| crystal | space group | method | formation energy [eV per atom] |
|---|---|---|---|
| ordered Ga0.5In0.5N | #123 | DFT (PBE) | 0.27 |